Simulation summary

| Formula | Space group | Case | Method | Remark | Result |
|---|---|---|---|---|---|
| substitutional Zn on an Hf site near the amorphous HfO₂/amorphous InGaZnO₄ interface | - | at a depth of 5.5 Å in amorphous HfO₂ from interface 2, 7-fold coordinated by O | HSE06 | one site in one model; a metastable level; involves a charge at which the stack's own anions bond to each other; this method missed its lab check; includes rebonding | total mass-weighted displacement, 0/-1 13.8 amu^½ Å |
| CH₃CH(CH₃)OH* → CH₃C(CH₃)OH* + H* on Ru(0001) with 1.3 2,4-dimethylpentadienyl ligands per nm² preadsorbed | - | 1.59 nm² cell, dmpd: 2,4-dimethylpentadienyl | harmonic transition-state theory on optB88-vdW//rev-vdW-DF2 | the same calculation in rev-vdW-DF2 missed its lab check on clean surfaces' barriers; may be too fast, as any rise to the separated fragments isn't counted | log10 k_fwd (s⁻¹) at 200 °C 3.7; log10 k_fwd (s⁻¹) at 300 °C 5.2; log10 k_fwd (s⁻¹) at 400 °C 6.3 |
| V_Ga(H)_3 defect near the interface of an Al₂O₃ overlayer on GaN(0001) | - | 3.4 Å deep in GaN, interface 1, Ga-face (0001) GaN/Al₂O₃ | HSE06 | one site in one model; the defect moves or rebonds away from this site; includes a wider rearrangement of the stack; not checked against measurements | binding energy (positive if bound) relative to 3 separate atoms of interstitial H 5.1 Å into the GaN (Fermi level at the VBM of GaN) 0.07 eV; binding energy (positive if bound) relative to 3 separate atoms of interstitial H 5.1 Å into the GaN (Fermi level at mid-gap of GaN) 8.85 eV |
| InAl₃As₄ | No. 215 | Zr_Al, ordered alloy | r2SCAN with HSE06 band edges + a polaron self-interaction correction | this method missed its lab check on levels | ZPL energy for hole capture by the 0 charge state 1.37 eV; reorganization energy for hole capture by the q = 0 defect 0.12 eV; free-to-bound emission linewidth at 300 K (hole capture in charge state 0) 0.18 eV |
| dimerized Si₀.₅Ge₀.₅(100) (2×1) with one Cl adsorbed on every dimer atom | - | one impact of a neutral 50 eV Ar atom, 55° off-normal incidence, trajectory 1.64 Å from Cl sitting 2.0 Å above the top and 1.44 Å from Cl sitting 1.9 Å above the top, 0 K substrate, depths referenced to the uppermost host atom, positive downward, negative above it | r2SCAN molecular dynamics | one trajectory, not a mean | depth of the projectile at t = 26.8 fs -3.23 angstrom; depth of the projectile at t = 31.2 fs -3.03 angstrom; depth of the projectile at t = 38.9 fs -2.76 angstrom; depth of the projectile at t = 46.4 fs -2.70 angstrom; depth of the projectile at t = 63.3 fs -2.87 angstrom; depth of the projectile at t = 81.2 fs -3.41 angstrom |
| individual antimony adatom on the surface of monolayer 1T-HfS₂ | - | - | r2SCAN+rVV10 | not checked against measurements | E_ads (vs. isolated atom, negative = bound) -0.480 eV |
| aqueous cleavage of the Ge-O bond of Ge(OH)3-OSiH3 (a cluster model of SiGe's oxide) by oxalic acid | - | 1 M etchant, 3 more waters treated explicitly, associative channel | ωB97M-V/SMD//B3LYP-D4 | this method missed its lab check | Gibbs free energy barrier at 25 °C (largest rise from the reactants or any preceding minimum) 50.3 kJ/mol; log10 of the Eyring rate constant per bond (s⁻¹) at 25 °C and 1 M etchant 4.0; decimal logarithm of the second-order Eyring rate coefficient per bond in dm³ mol⁻¹ s⁻¹ at 25 °C and infinite dilution 4.0 |
| polar Pca2₁ HfO₂ with cation-site fractions of 3.12% Ba and 3.12% W | - | cell and ions relaxed to zero stress, single Hf₃₀BaWO₆₄ SQS cell, single-domain state, 1 along the long axis, 3 along P measured from the fluorite phase | LDA | not checked against measurements | d33 piezoelectric coefficient -3.2 pm/V; d31 piezoelectric coefficient -3.2 pm/V; d32 piezoelectric coefficient -1.1 pm/V; d15 piezoelectric coefficient -1.9 pm/V; d24 piezoelectric coefficient 8.7 pm/V; effective d33,f of a film clamped by its substrate, along c -4.71 pm/V |
| monoclinic HfO₂ | - | N_O-In_Hf, charge -1, spin 1/2, on the O site with 3 Hf at a mean 2.08 Å, about C1 symmetry, nucleus: O with 4 Hf at 2.14 to 2.26 Å, 2.99 Å from the atom with the most spin | PBEsol on HSE06 geometries | this charge is never the stable one; the sign means little, as η is near 1 | eQV_zz/h at the ¹⁷O nucleus -0.73 MHz |
| bilayer of MoSiGeN4 (N-Si-N-Mo-N-Ge-N from the bottom) on MoSiGeN4 (N-Ge-N-Mo-N-Si-N from the bottom) in AbBcBbA CbBaBbC stacking | - | anion positions in capital letters, lowest atomic plane first | LDA | not checked against measurements | relative stacking energy, referenced to AbBcBbA BaAcAaB 50.28 meV per unit cell; spacing of the atomic planes bounding the van der Waals gap 3.195 angstrom; interlayer shear phonon frequency with the layers treated as rigid 5.7 cm-1; interlayer breathing mode frequency in the rigid-layer approximation 21.3 cm-1 |
| wurtzite AlN | No. 186 | Zr_Al-Si_Al, charge +1, spin 1/2, about C1 symmetry, nucleus: Si with 4 N at 1.73 to 1.79 Å, part of the defect, 3.25 Å from the atom with the most spin | DD-PBE0 on HSE06 geometries | - | atomic spin population (Voronoi partitioning) 0.013 electrons |
| α-quartz SiO₂(0001) with 9.7 geminal silanols per nm² plus 2.8 HCl per nm² | - | one impact of a neutral 25 eV Ar atom, incident along the normal, on a line that passes 1.88 Å from Cl 2.1 Å above the top and 0.48 Å from H 0.6 Å above the top, slab at 0 K, depths below the host's highest atom, negative above it | r2SCAN molecular dynamics | the total energy wasn't well conserved; one trajectory, not a mean | ΔE_pot at 39 fs 6.60 eV; ΔE_pot at 41.3 fs 7.74 eV; ΔE_pot at 87.5 fs 13.61 eV; ΔE_pot at 157.7 fs 13.50 eV; ΔE_pot at 232.4 fs 9.69 eV; ΔE_pot at 324.6 fs 6.65 eV |
| bare α-Al2O3(1-102) | - | etch step *AlCl2 + HCl(g) → *AlCl2-Cl + H (on 1 Cl) (HCl splitting its H-Cl bond; once the site has reacted with 2 HCl), 1.22 nm² cell | r2SCAN+rVV10 | - | zero-point vibrational energy (ZPVE) correction to the barrier height from the adsorbed state -0.05 eV; zero-point energy correction to the TS energy with respect to the isolated reactants 0.00 eV; ZPE correction to the reactant adsorption energy 0.04 eV |
| Ta₂C | No. 164 | Oᵢ diffusion, transition state (highest barrier) for 3D diffusion, O surrounded by 6 Ta, host C off its lattice positions | r2SCAN | rough, from a coarse k-mesh | relaxation volume 8.7 Å3 |
| MoCl5 adsorbed on bare TiN(111), ending in Ti | - | coverage 1.08 per nm², intact | r2SCAN+rVV10 | may include a change of the slab's magnetic state; the slab's magnetism is unchecked; the slab's magnetism is probably much exaggerated; at best metastable, as a reacted form is lower in r2SCAN+rVV10 | surface distortion energy 0.27 eV; adsorbate deformation energy 2.36 eV; interaction energy between the deformed adsorbate and the deformed surface -11.77 eV; non-local van der Waals contribution to the adsorption energy -0.80 eV; adsorption ΔZPE 0.02 eV; highest-frequency harmonic mode of the adsorbate 356 cm-1 |
| 2D heterojunction of monolayer SnS₂ and polar α-In₂Se₃-structured monolayer In₂Te₃ | - | 2×2 SnS₂ on the tetrahedral side of a √3×√3 polar layer strained to match, 30° twist, P toward SnS₂ | r2SCAN+rVV10 | not checked against measurements; rough, as the gap is nearly or fully closed | valence band maximum relative to the vacuum above (at 0.40 of the way from Γ to K in the supercell's folded zone) -5.180 eV; layer 1 character of the valence-band maximum (bottom layer = 1) 100 %; layer 2 character of the valence-band maximum (bottom layer = 1) 0.00 %; CBM at Γ of the folded supercell Brillouin zone, referenced to the top vacuum level -5.234 eV; projected weight of the lowest-energy conduction band state on layer 1 from the bottom 1 %; projected weight of the lowest-energy conduction band state on layer 2 from the bottom 99 % |